DFT results

According to PBEsol, Al₄GeSnO₁₀ in Amm2 has a wavenumber of the lowest-lying optical phonon at the Brillouin zone centre (negative if imaginary) of 135.3 1/cm, a mean high-frequency relative permittivity of 3.499 and a long-wavelength index of refraction (isotropic average) of 1.871. At the PBEsol+D3 level, Cs₂Ba₂AsSb in P4mm (remark: doubtful) shows a harmonic mean of the directional hole effective masses of 1.117 m₀. At the PET-OMAD-S (machine-learned potential) level, ordered Sn₀.₃Ge₀.₇ in R3m shows a bulk modulus K of 52 GPa. According to r2SCAN, MoNb₂N₃ in P6₃/mmc has a near-Fermi-level density of states (DOS, window half-width ≈ 0.4 eV) of 0.363 states/eV per atom. At the HSE06 level, BaMg2O3 in Immm shows a theoretical smallest valence-to-conduction band gap at the same k-point of 4.942 eV. According to HSE12s, Cu2In in C2/c (remark: without LO-TO splitting) has an ω_max(Γ) of 197 1/cm. According to PBEsol, Zn₂LaCu in F4̄3m has a near-Fermi-level density of states (DOS, window half-width ≈ 0.2 eV) of 0.405 states/eV per atom, a ⟨vF⟩ of 4.863 10⁵ m/s, a C11 of 108.9 GPa, a C12 of 59.18 GPa and a C44 of -8.01 GPa. At the HSE06 level, HgSiN₂ in I4̄2d (lattice parameters set to CdSiN₂ values) shows a theoretical band gap of 1.80 eV.